formula & symmetry & theory & remark & energy of mixing from LiScTe2 and LiInTe2 in the Pnnm structure [meV/atom] \\
\hline
Li₂ScInTe₄ & Fdd2, #43 & HISS+SOC & doubtful: it includes the strain energy of another functional's geometry & 13.86 \\